DFT results

Compound, System, Method, Result
the fourth transition state in the aqueous cleavage of the Ge-N bond of Ge(OH)3-NHGeH3 (a cluster model of germanium oxynitride) by H2O2 (keeping its O-O bond), "3 further explicit waters, etchant at 1 mol/L, associative path; at this point: Ge-N breaks", B3LYP-D4/C-PCM, internuclear distance of the scissile Ge–N bond to the leaving group 2.840 Å; magnitude of the imaginary wavenumber 119 cm-1
the fourth transition state in the aqueous cleavage of the Ge-N bond of GeF3-NH2 (a cluster model of the oxidised surface of a nitride of Ge) by F⁻, "3 further explicit waters, etchant at 1 mol/L, associative path; at this point: Ge-F forms", B3LYP-D4/C-PCM, internuclear distance of the scissile Ge–N bond to the leaving group 1.959 Å; magnitude of the imaginary wavenumber 119 cm-1; interatomic distance r(Ge-F) for the developing bond 2.753 Å; angle of the bond being formed to the leaving-group bond 65 degrees